* GeSe2 (germanium(IV) selenide) [Fdd2], Sb replacing Ge (Sb_{Ge}) (site 1 of 2), 1 in every 12 substituted: PBE+D3(BJ) (remark: doubtful: it includes the strain energy of another functional's geometry) substitutional energy 0.75 eV
* AgGaTe2 (silver gallium ditelluride) [I-42d], Ti replacing Ga (Ti_{Ga}), 1 in every 8 substituted: MACE-MPA-0 (machine-learned potential) substitutional energy -0.14 eV
* AgInTe2 [R-3m], Zn substituting for In, 1 in 7: MACE-MPA-0 (machine-learned potential) substitutional energy 0.43 eV
* Hf4CoIr3Sb4 [P-43m], Bi substituting for Sb, 1 in 8: PET-OMAD-S (machine-learned potential) substitutional energy 1.02 eV